Calculated properties

When an O atom (bonded to 2 In, 1 Ga and 1 Zn; 3.01 Å from the defect) at an O vacancy holding one H (charge +1; as H on metal; the missing O was bonded to 2 In and 1 Zn; nearest metals In at 2.1 Å, In at 2.1 Å, Zn at 2.3 Å, Ga at 2.9 Å and Zn at 3.1 Å) in glassy InGaZnO₄ is calculated with HSE06 on r2SCAN geometries (remark: such values missed their lab check; a learned potential made the glass; the structure isn't a minimum in HSE06; the sign means little, as η is near 1), the quadrupole coupling C_Q of ¹⁷O is -2.61 MHz.